Simulation summary

PtNiS2 (Pmmm), (001) plane strained biaxially by +3% by DFT (PBEsol) -> lattice constant a 3.348 Å, lattice constant b 3.594 Å, lattice constant c 5.761 Å, density 7.615 g/cm³, mean distance to the nearest neighbour 2.218 Å, shortest distance from Ni to its first shell of neighbours 2.181 Å
SnSe, sheet, +4.8% biaxial strain in its plane by SevenNet-0 (machine-learned potential) -> energy relative to the unstrained cell 22.05 meV/atom, mean in-plane stress, positive in tension 1.359 N/m
PtSn4-type IrSn4, (001) plane strained biaxially by -1.5% by r2SCAN meta-GGA -> lattice constant a 6.249 Å, lattice constant b 11.49 Å, lattice constant c 6.385 Å, density 9.665 g/cm³, mean distance to the nearest neighbour 2.743 Å, shortest distance from Ir to its first shell of neighbours 2.743 Å
LaFe2BiO6 (R32) by DFT (PBEsol) -> density 8.239 g/cm³, mean distance to the nearest neighbour 2.031 Å, lattice constant a 5.461 Å, lattice constant c 13.00 Å, mean distance from the Fe site to its 6 nearest neighbours 1.942 Å